* Zn4MnO5 [I-4]: r2SCAN+U bulk modulus 144 GPa
* OsAl2 [I4/mmm]: DFT (r2SCAN) bulk modulus 206 GPa
* CoN$_{2}$P [Fdd2]: DFT (r2SCAN) bulk modulus 223 GPa
* La$_{2}$MgO$_{6}$Ti [P2$_{1}$/c]: DFT (r2SCAN) bulk modulus 158 GPa
* ordered Sr$_{0.5}$Ca$_{0.5}$In$_{2}$As$_{2}$ [P-3m1]: DFT (r2SCAN) bulk modulus 52 GPa
* BiHf$_{2}$NdO$_{7}$ [Cc]: DFT (r2SCAN) bulk modulus 111 GPa
* NNbZr [P4/nmm]: DFT (r2SCAN) bulk modulus 218 GPa
* Ge$_{2}$I$_{6}$Si [R-3]: r2SCAN+rVV10 bulk modulus 18 GPa